DFT results

1. Me2NSiH3 on a clean Al(111) surface, coverage 0.91 × 10¹⁴ cm⁻², molecular state: r2SCAN+rVV10 adsorbate-induced work function change -1.01 eV
2. Sb substituting for one Mo atom at a depth of 2.1 Å in Mo(110): rev-vdW-DF2 (remark: this method missed its lab check on pure metals) ΔE for host + SbH3(g) → host with Sb in place of one Mo + 3/2 H2(g) + Mo(s) -0.39 eV, segregation energy ΔE_seg referenced to a like site 4.4 Å beneath the surface (negative values favour this site) 0.26 eV
3. glassy InGaZnO4, Zn atom (neighbours O at 1.89, 1.90 and 1.92 Å; nearest metal Zn at 2.89 Å; 2.37 Å from the defect) at interstitial H (charge 0; as H on metal; nearest metals Zn at 1.8 Å, Zn at 2.4 Å, Ga at 2.4 Å, In at 2.5 Å and In at 2.9 Å): r²SCAN (remark: a learned potential made the glass; this form is never the stable one in HSE06) s-like net spin within the atom's PAW radius -0.003 electrons, l = 1 projected spin population in the atom's PAW augmentation sphere -0.003 electrons, d spin density integrated over the atom's PAW sphere 0.007 electrons
4. rutile TiO2 with 6 Ge for Ti in 8 formula units, one quasi-random cell, stress-free, space group Imm2, the ideal rutile cell's axes a ≤ b, single domain at 0 K and fixed strain: r2SCAN+rVV10 with PBEsol's Born charges and ε∞ (remark: this method missed its lab check; functionals disagree over twofold along one direction; undoped rutile TiO2 comes out much too soft) average static permittivity ⟨εs⟩ 35.6, static dielectric constant along a 44.7, static εr along b 44.7, static dielectric constant along c 17.5
5. gas-phase reaction PdCp(allyl) + HF → Pd(allyl)F + CpH: r2SCAN-D4//PBE0-D3(BJ) (remark: not checked against measurements; the saddle lies below the separated products; the barrier from the reactants' complex may be much higher) ΔH^‡ at 298 K for one step, referenced to isolated reactants 15.4 kJ mol⁻¹
6. AlN(10-10) (clean surface), surface Al atom (bonded to 3 N, and to F of the adsorbate; 0.1 Å above the adsorbate-free surface's top heavy atom; Al-N 1.88 to 1.92 Å, Al-adsorbate F 1.68 Å; one of 2 alike) beside reacted SF6 (split into F3S (on N) and 3 × F (on Al)), coverage 1.08 × 10¹⁴ cm⁻²: PBEsol ΔSCF on r2SCAN+rVV10 geometries (remark: its lab check passed, but had no case like this; its calibration, in a metal, may not carry over; other products may be lower) Al 2p3/2 binding energy (referenced to the vacuum level of the adsorbate-free surface, calibrated to one measured line) 78.27 eV
7. hexagonal GaN, nickel interstitial (Ni_{i}), charge +1, spin 1/2, about Cs symmetry, nucleus: Ga with 4 N at 1.90 to 2.10 Å and 1 Ni at 2.31 Å, 2.31 Å from the atom with the most spin, mean of 2 alike: r2SCAN on HSE06 geometries Voronoi spin population of the atom -0.002 electrons
8. amorphous SiO2, reaction Si-O + H2S → Si-SH + H-O of one molecule with one Si-O bond, at one 1.63 Å bond picked for a low transition state, with the attacked Si bonded to 4 O, and the leaving O to 2 Si at an angle of 117° to the bond, in the product: r2SCAN+rVV10 (remark: a learned potential made the glass) d(Si–O) between the attacked and leaving atoms 2.18 Å, distance between the attacked Si and the S of the molecule 2.13 Å, distance between the S of the molecule and the transferred H 2.48 Å, leaving O–transferred H separation 0.98 Å
9. wurtzite Al0.67Sc0.33N doped with 4.17% Y on the cation sites, zero external stress, random alloy modelled by one Al30Sc16Y2N48 SQS: r²SCAN static dielectric constant perpendicular to c at fixed strain 9.79, ε∥(0) for E ∥ c at fixed strain 13.54
10. amorphous Si3N4 with 4.3×10¹⁴ cm⁻² NH2 and 4.3×10¹⁴ cm⁻² NH, SiH3Cl adsorbed, A = 1.16 nm² per cell: HSE06-D3(BJ)//r2SCAN+rVV10 (remark: not checked against measurements; one patch of a glass that a learned potential made; the slab has a lower form) energy of molecular adsorption, with negative values meaning bound -1.04 eV
11. Rh single atom + V_S(top) in free-standing 1T-PtS2 monolayer, as adsorbed, incident from above: r2SCAN+rVV10 net atomic charge of Rh from Bader analysis 0.31 e, site-projected moment of Rh (Hirshfeld scheme) 1.01 μB, total spin moment M_tot 1 μB, closest Rh–Pt distance 2.51 Å
12. Si nitride Si-N scission by HF (Si(NH2)2F-NHSiH3 cluster, aqueous phase), explicit solvation by 6 further H2O, 1 mol dm⁻³ etchant, by an associative mechanism: ωB97M-V/SMD//B3LYP-D4 (remark: this method missed its lab check) G(product complex) − G(separated reactants) at 25 °C -105.8 kJ mol⁻¹
13. C (space group Fd-3m), Sc on C's site at the coherent twin boundary on (111), charge -1: r²SCAN Bader charge on Sc at the site closest to the fault plane 1.47 e, distance between scandium and its closest atom, for Sc on the site nearest the fault plane 1.876 Å, Bader charge of Sc far from the fault 1.47 e, nearest-neighbor distance of Sc far from the fault 1.884 Å
14. hydrogen interstitial (H_i) in a-In-Ga-Zn-O with In:Ga:Zn = 5:1:6, sample-averaged, Fermi level at the conduction band minimum (n-type limit), ½H2 reference: r²SCAN (remark: a learned potential made the glass; the activation energy is too high, to judge by measurements) E_f + Em (lowest formation energy, long-range migration barrier), q = +1 -0.21 eV
15. clean c-TaN(100) with a distorted structure, O atom (bonded to N, and to Ta of the surface) of intact adsorbed N2O, coverage 0.65 × 10¹⁴ cm⁻²: r2SCAN+rVV10 (remark: the thin slab distorts; the surface is metastable, as it has a lower form; at best metastable, as a reacted form is lower) oxygen–nitrogen bond length 1.47 Å, adsorbate–surface O–Ta bond length 1.97 Å, height z (z = 0 at the top heavy atom of the adsorbate-free surface) 1.6 Å
16. gaseous Ru(CO)3(NMe3), name: tricarbonyl(trimethylamine)ruthenium: ωB97M-V//ωB97X-D3(BJ) (remark: not checked against measurements) IE_v 7.31 eV, adiabatic ionisation energy 6.33 eV, EA (vertical) 0.28 eV, adiabatic electron affinity (EA_a) 0.58 eV, VDE (anion) 1.25 eV
17. pristine Ru(0001), reaction [C4H6O]H* + RuO4 → [C4H6O]ORuO2(OH)* at a full inhibitor layer of butanal (bound by butanal → C4H7O* + ½ H2; 3.8 per nm²), A = 1.57 nm² per cell: r2SCAN+rVV10 (remark: not checked against measurements; its electronic state is in doubt) energy of the transition state with respect to the separated reactants -0.62 eV
18. Ti(CH3NCH2)(N(CH3)2)3 adsorbed on Si-terminated TiSi(210) (axes b < c < a): RPBE//rev-vdW-DF2 (remark: the same calculation in rev-vdW-DF2 missed its lab check) ΔEf [Ti(s), CH4(g), NH3(g), H2(g) reference] 9.13 eV
19. wurtzite AlN with Ca on 16.7% of the cation sites and Hf on 16.7% of the cation sites, (0001) film at -2% biaxial strain, one quasi-random Al32Ca8Hf8N48 cell: r2SCAN+rVV10 CN_eff(N) 3.5, mean bond distance of N to its bonded neighbours 1.931 Å
20. amorphous MoO3 with 4.1 × 10¹⁴ OH/cm² (model of Mo native oxide), tetrakis(dimethylamido)hafnium adsorbed on a full inhibitor layer of (dimethylamino)trimethylsilane (bound by SiMe3(NMe2) + H* → SiC3H9* + C2H7N; 2.7 per nm²), A = 1.46 nm² per cell: r2SCAN+rVV10 (remark: not checked against measurements; one patch of a glass that a learned potential made) energy of molecular adsorption, with negative values meaning bound -0.81 eV
21. substrate-free Hf0.5Zr0.5O2 film with a thickness of 6 cation layers, cut parallel to the (100) plane of the polar Pca21 crystal, polar axis c, Hf and Zr in alternate planes, 1×2 cell, bare, doped with 1 Sr for Hf and 1 O vacancy per 51 Å² cell, dopants in the second cation layer at the face with the lower vacuum level before doping: LDA on r2SCAN+rVV10 geometries (remark: the same calculation in r2SCAN+rVV10 missed its lab check; includes a lasting rearrangement of the host) segregation energy from the film's middle (negative if favorable) -0.811 eV per Sr
22. amorphous In-Ga-Zn oxide (In:Ga:Zn = 4:1:1), Zn atom (bonded to 5 O; to 4 O without the defect; 2.66 Å from the defect) at interstitial H (charge -1; as a hydroxyl; nearest metals In at 2.6 Å, In at 2.6 Å, Zn at 2.7 Å, In at 2.8 Å and In at 2.8 Å): HSE06 on r2SCAN geometries (remark: such values missed their lab check; a learned potential made the glass; metals trap two of the electrons, and in HSE06 such forms are almost never as stable as charge +1) ⁶⁷Zn NQCC (C_Q) 29.8 MHz
23. amorphous multicomponent oxide with In, Ga and Zn cations in a mole ratio of 1:3:2, O atom (bonded to 2 Ga and 1 Zn; 3.45 Å from the defect) at an O vacancy (charge +2; the missing O was bonded to 3 Ga; nearest metals Ga at 2.3 Å, Ga at 2.6 Å, Ga at 2.8 Å, Ga at 2.8 Å and Zn at 2.9 Å): LAK on r2SCAN geometries (remark: such values missed their lab check; a learned potential made the glass) C_Q(¹⁷O) 4.19 MHz
24. bare monoclinic ZrO2(-111), ligand transfer O* + CCl4 → O-CCl3* + Cl*, which hands Cl to a top Zr atom (originally bonded to 6 O), 1.33 nm² cell: r2SCAN+rVV10 (remark: not checked against measurements; the barrier may be largely the molecule's release from another site; the ligand ends on another atom; the saddle may be that of another motion) activation energy from the adsorbed state 1.57 eV, ETS − E_separated reactants 0.76 eV, reverse activation barrier, Ea,rev 4.08 eV, overall activation energy, taken as the largest climb from any state to a later one 1.57 eV